We ran PBE0-D3(BJ)//ωB97X-D3(BJ) on the gas-phase dissociative ionization e⁻ + ZrCl4(OMe2) → ZrCl3(OMe2)⁺ + Cl + 2 e⁻ (remark: not checked against measurements) and found that its thermochemical threshold at 0 K is 10.61 eV.
We ran CCSD(T)//ωB97X-D3(BJ) on dissociative electron capture by gaseous HOCO to give C(OH) + O⁻ (parent molecule: hydroxyformyl radical) (remark: not checked against measurements) and found that its thermochemical threshold at 0 K is 5.12 eV.
When ion-pair production in the gas phase (e + TaO(NH2) → Ta(NH2)⁺ + O⁻ + e) is calculated with B2GP-PLYP-D3(BJ)//ωB97X-D3(BJ) (remark: not checked against measurements; a ground state's spin is unsure), the thermochemical threshold at 0 K is 13.65 eV.
We ran B2GP-PLYP-D3(BJ)//ωB97X-D3(BJ) on the gas-phase dissociative electron attachment e⁻ + Nb(OMe)2 → Nb(OMe)⁻ + OCH3 (remark: not checked against measurements) and found that its thermochemical threshold at 0 K is 4.76 eV.